Calculations on Sb replacing Ga (Sb$_{Ga}$) in beta-Ga$_{2}$O$_{3}$ in C2/m, no. 12 (at the Ga site with 6 O neighbors (average distance 2.00 Å), spin moment 1 μB in the +1 charge state and 0 μB in the 0 charge state) with r2SCAN (remark: one charge is never the lowest (negative U); the host also self-traps holes; such values missed their lab check) yield a free-to-bound emission linewidth at 0 K (hole capture in charge state 0) of 0.56 eV.
With HSE06+D3(BJ), we obtain for an S vacancy with added 2 H near the interface of amorphous HfO2 on monolayer MoS2 (1.5 Å into the monolayer MoS2 from interface 1) (remark: one site in one model; one charge is only metastable; its depth differs with its charge; this method missed its lab check) a (0/-1) charge transition level above the VBM of monolayer MoS$_{2}$ of 2.42 eV and a (-1/-2) charge transition level above the VBM of monolayer MoS$_{2}$ of 2.62 eV.
With r2SCAN+rVV10, we obtain for the band of the rock of CH3 bonded to Si (the highest in wavenumber of 3 such; 3 modes per cell) at the reacting site before the step SiMe3* → SiMe2* + Me* (earlier: SiMe3(NMe2) dissociates at its bond to NMe2) on Ir(111) with no preadsorbed species (cell covering 1.0 square nanometres) (remark: not checked against measurements) an out-of-plane IR intensity per cell of 48 km/mol.
With HSE06, we obtain for a complex of In replacing Ga and Mg replacing Ga (In$_{Ga}$–Mg$_{Ga}$) in GaN (charge 0, spin 1/2, about C1 symmetry, nucleus: Ga with 4 N at 1.91 to 1.96 Å, 1.91 Å from the atom with the most spin, the 3rd highest in isotropic coupling's size of 3 such) (remark: may not be the lowest state of this charge; the cell is far too small for this state; sensitive to the k-mesh; the isotropic part lacks core polarization) a principal value of A(⁶⁹Ga) closest to zero of -37.3 MHz, a middle principal value of A(⁶⁹Ga) by magnitude of -37.7 MHz and a largest-magnitude principal value of the ⁶⁹Ga hyperfine tensor of -38.7 MHz.
Calculations on SiH$_{2}$CH$_{3}$ on the Si-terminated (10-12) surface of TaSi$_{2}$ precovered with 15.7 F/nm² (1.53 nm² of surface per periodic cell) with rev-vdW-DF2 (remark: the surface itself rearranges; the layer rearranges into a lower form than its reference; the layer has a lower arrangement that the search missed; the search may have missed a lower arrangement of the layer; may include a further rebuilding of the surface) yield a net charge of the adsorbed species by Bader analysis of 0.29 e, a work-function difference between the surface with and without the adsorbate of -0.37 eV and a largest harmonic frequency of the adsorbed species of 3062 1/cm.
With r2SCAN+rVV10//rev-vdW-DF2, we obtain for the reaction Ru(hfac)2(CO)2* → Ru(hfac)(CO)2* + hfac* on Ru(0001) precovered with 0.6 hfac per nm² (1.59 nm² cell, hfac: hexafluoroacetylacetonate) (remark: the same calculation in rev-vdW-DF2 missed its lab check on clean surfaces' barriers; an adsorbed state may be short-lived; DFT didn't follow the whole path) an activation energy (E$_{a}$) relative to the adsorbed reactant state of 1.34 eV.
Calculations on gaseous SiMe2(vinyl) (name: dimethyl(vinyl)silicon) with binary-encounter-Bethe (BEB) theory on G0W0 levels//ωB97X-D3(BJ) (remark: not checked against measurements) yield a total electron impact ionisation cross-section at 50 eV of 15.2 Å², a total electron impact ionisation cross-section at 70 eV of 15.6 Å², a total electron impact ionisation cross-section at 100 eV of 14.9 Å², a total electron impact ionisation cross-section at 200 eV of 11.4 Å², a total electron impact ionisation cross-section at 500 eV of 6.49 Å² and a total electron impact ionisation cross-section at 1000 eV of 3.89 Å².
With r2SCAN, we obtain for Ga on Al's site next to a vacancy of N in wurtzite AlN in P63mc (charge +3) (remark: such values missed their lab check) an average initial-state N 1s core-level shift (CLS, binding-energy scale) from pristine bulk for 2 atoms in the shell 2.3 Å from the defect center, lower in value of the shell's 2 environments of 1.97 eV, an initial-state ΔE$_{B}$(N 1s) w.r.t. perfect crystal (one atom at r = 2.3 Å from defect center, higher-valued of 2 site types at this r) of 2.06 eV, an average change in nitrogen 1s binding energy from its perfect-crystal value for 2 atoms 3.3 Å from the defect center (initial-state approximation) of 1.77 eV, an average change in nitrogen 1s binding energy from its perfect-crystal value for 2 atoms 3.8 Å from the defect center (initial-state approximation) of 1.42 eV and an initial-state N 1s core-level binding energy shift relative to the pristine crystal for an atom 5.3 Å from the defect center of 1.86 eV.